First-principles data

1. ordered AlP<sub>0.75</sub>As<sub>0.25</sub> (space group R3m), +1.5% shear, axes [0001] and [11-20]: PBE+D3(BJ) (remark: doubtful) CBM effective mass 0.33 m_e
2. GeHf<sub>2</sub>O<sub>6</sub> (space group C222), +1% (100) biaxial strain: PBE CBM effective mass 0.66 m_e
3. yttrium chloride (YCl<sub>3</sub>) (space group R-3), at 1 gigapascals: r2SCAN+D3(BJ) CBM effective mass 1.52 m_e
4. PtSnS<sub>4</sub> (space group P2/m): PBE+D3(BJ) CBM effective mass 0.48 m_e
5. InGaAl2N4 (space group P3m1): PBEsol CBM effective mass 0.18 m_e
6. ordered W<sub>0.25</sub>Mo<sub>0.75</sub>SeTe (space group Imm2): PBE CBM effective mass 0.57 m_e
7. VReS4, two-dimensional (2D) nanosheet: PBE CBM effective mass 0.52 m_e
8. CuThAgS<sub>3</sub> (space group Cmcm), lattice parameters set to KThCuS<sub>3</sub> values: r²SCAN CBM effective mass 1.14 m_e
9. YIn2AlO6 (space group R3), +1.6% uniaxial strain along [0001], other dimensions held: SCAN CBM effective mass 0.32 m_e
10. SnPBr (space group P3m1): r2SCAN+rVV10 CBM effective mass 0.42 m_e
11. ordered Sc<sub>0.5</sub>In<sub>0.5</sub>N (space group P-4m2): PW91 CBM effective mass 0.27 m_e
12. γ-lithium aluminate, +1% (001) biaxial strain: PBEsol CBM effective mass 0.47 m_e
13. Pb2HfTiO6 (space group Pmm2): PBE (remark: doubtful) CBM effective mass 1.20 m_e
14. NaCl-type strontium selenide, +3% (001) biaxial strain: GLLB-SC (remark: doubtful) CBM effective mass 0.43 m_e
15. ZnPbI<sub>4</sub> (space group P3m1): PBEsol CBM effective mass 0.45 m_e
16. Sr2MgWO6 (space group I4/m), +1.6% uniaxial strain along [001]: PBEsol CBM effective mass 1.20 m_e